First-principles data

compound  space group  system  method  remark  energy of formation [eV]
tetragonal La5InTe4  I4/m, tetragonal  neutral native indium interstitial (In_i), 30-atom cell, from the pure elements  r2SCAN meta-GGA  -  2.62
Au4In3Sn3Sb2  Cm  neutral Sb vacancy (site 2 of 2), 36-atom cell, from the pure elements  vdW-DF-C09  doubtful: it includes the strain energy of another functional's geometry  0.21